Simulation summary

HISS run on EuGa4 in I4/mmm finished: density of states within about 0.2 eV of the Fermi level = 0.153 states/eV per atom, spin polarisation near the Fermi level = 9.50 %, largest spin moment on one atom = 6.988 μB